Computed values

We ran r2SCAN on Zr4Co3Rh (R-3m) and found that its interband ε_2 at 3 eV is 17 and its interband ε_2 at 5 eV is 13.